Ba2InGaS5 (No. 36) | HSE | ε_∞: 5.26 | n: 2.29 | optical anisotropy Δn: 0.110 | reflectivity below the band gap: 0.154 | electronic polarizability α_e: 31.9 Å³ per formula unit